r²SCAN+rVV10 predicts that tricarbonyl(trimethylenemethane)ruthenium adsorbed on a full inhibitor layer of octylphosphonic acid (bound by OctPO3H2 + OH* → PC8H18O3* + H2O; 0.7 per nm²) on methylated a-SiO₂ slab modeling SiOCH, bearing 2.8 Si-CH₃ groups and 1.4 OH groups per nm² (cell footprint 1.45 nm²) (remark: one patch of a glass that a learned potential made; the slab may have a lower form) has a minimum H(molecule)–Si(surface) distance of 2.95 Å, a h(Ru) of the precursor above the uppermost heavy atom of the unperturbed layer of -0.5 Å and a net Bader charge on the adsorbed molecule of -0.01 e.